DFT results

Li2BaHfO4 [I-42m, No. 121] | DFT-HSE06 | lowest optical phonon at the zone centre (negative if imaginary) 127.0 cm⁻¹
Ta2ZrSi3C6 [P3m1, No. 156] | r2SCAN+D3(BJ) | volume 12.5 Å³ per atom
RbKCsRhH6 [P3m1] | DFT-PBEsol | calculated band gap 1.79 eV
hexagonal diamond tin, -0.5% biaxial strain in the (0001) plane | DFT-HSE06 | density of states within about 0.2 eV of the Fermi level 0.011 states/eV per atom | energy relative to the unstrained cell 0.586 meV/atom | mean in-plane stress, positive in tension -0.524 GPa
TiRhSn [P63/mmc] | PBEsol+SOC | energy of formation -0.64 eV per atom
MgSc2Ga [P4/mmm, No. 123] | LAK | calculated band gap 0.00 eV
WRu2Ni [I4/mmm, No. 139] | DFT-r2SCAN | density 13.76 g/cm³ | mean distance to the nearest neighbour 2.639 Å | lattice constant a 3.864 Å | lattice constant c 7.189 Å | mean distance from the Ru site to its 12 nearest neighbours 2.670 Å
CSi9 [I-4, No. 82] | DFT-PBEsol | bulk modulus 109 GPa